crystal; symmetry; method; crystallographic density D_x [g/cm³]; average nearest-neighbor distance [Å]; unit-cell edge length a [Å]; unit-cell parameter c [Å]; average nearest-neighbor distance at the 4-coordinate Sb site [Å]
Gd1 Pt2 Sb2 Y1; R3m; PBEsol; 10.40; 2.827; 4.631; 22.69; 2.836